A (301)-oriented surface of tetragonal Pb<sub>5</sub>Bi<sub>3</sub> (I4/mcm) was studied in r2SCAN+rVV10, where its surface energy equals 0.48 J/m². triclinic Lu<sub>16</sub>Cu<sub>15</sub>CoO<sub>48</sub> (P-1) was studied in r2SCAN+U (remark: the magnetic order is undecided), where its magnetic moment per atom equals 0.03 μ_B/atom. Zr5Ga2C3 (R-3m) was studied in r²SCAN, where its shear modulus G equals 105 GPa and its Young's modulus equals 253 GPa. Within HSE, triclinic CaNbO<sub>4</sub> (P-1) is found to have a theoretical smallest direct band-gap energy E<sub>g</sub>,dir of 4.79 eV, a theoretical band gap with SOC of 4.74 eV, a mass per unit volume of 3.86 g cm⁻³ and a formation energy with respect to competing phases of 54 meV/atom.